Computed values

| compound | case | method | remark | Hf 4f7/2 BE (vs. E$_{vac}$ of the adsorbate-free surface, one-point calibration to experiment) [eV] |
|---|---|---|---|---|
| hydroxylated m-HfO$_2$($\bar{1}$11) slab with 2.3 singly coordinated and 2.3 bridge-bonded OH groups per nm² of surface | surface Hf atom (bonded to 7 O; 1.6 Å below the adsorbate-free surface's top heavy atom) beside intact adsorbed GeCl4, at a coverage of 0.76/nm² | HSE06 ΔSCF on r2SCAN+rVV10 geometries | its lab check passed, but had no case like this; its calibration, in a metal, may not carry over; at best metastable, as a reacted form is lower; less sure for a transition metal in a compound | 21.57 |